Simulation summary

DFT-LDA gives monoclinic VB3 (space group C2/m, No. 12) (remark: doubtful: it includes the strain energy of another functional's geometry) a heat of formation of -0.59 eV atom⁻¹.

GGA-PBEsol gives orthorhombic Rh5Si3 (space group Pbam, No. 55) a heat of formation of -0.81 eV atom⁻¹.

HSE predicts that tetragonal Rh8Co (space group I4/mmm, No. 139) (remark: not the ground state; doubtful: it includes the strain energy of another functional's geometry) has a heat of formation of -0.03 eV atom⁻¹.

HSE predicts that BaAuIn3 (space group I4mm) (remark: doubtful: it includes the strain energy of another functional's geometry) has a heat of formation of -0.55 eV atom⁻¹.

LAK gives orthorhombic Cu4Sn3Bi (space group Pmm2, No. 25) (remark: doubtful: it includes the strain energy of another functional's geometry) a heat of formation of 0.19 eV atom⁻¹.

GGA-PBEsol gives monoclinic SrCuTaS4 (space group P21/m, No. 11) a heat of formation of -1.10 eV atom⁻¹.

GGA-PBEsol gives tetragonal ordered In0.5Al0.5Po (space group I4/mcm, No. 140) a heat of formation of -0.16 eV atom⁻¹.

r²SCAN gives rhombohedral LuLaO2 (space group R-3m, No. 166) a heat of formation of -3.13 eV atom⁻¹.